Computed values

Formula & Theory & Remark & Log10 of the forward rate constant in s⁻¹ (200 °C) & Log10 of the forward rate constant in s⁻¹ (300 °C) & Log10 of the forward rate constant in s⁻¹ (400 °C) & Log10 of the backward rate constant in s⁻¹ (300 °C, per site at unit coverages) \\
\hline
CH2CH2C(O)CHCCCH(ads) → CH2CH2CO(ads) + CHCCCH(ads) on Ir(100) & harmonic transition-state theory on optB88-vdW//rev-vdW-DF2 & the same calculation in rev-vdW-DF2 missed its lab check on barriers; close to its periodic image, so may depend on the cell's size; the barrier may be too low, as DFT didn't follow the whole path & 5.3 & 6.6 & 7.6 & 1.6 \\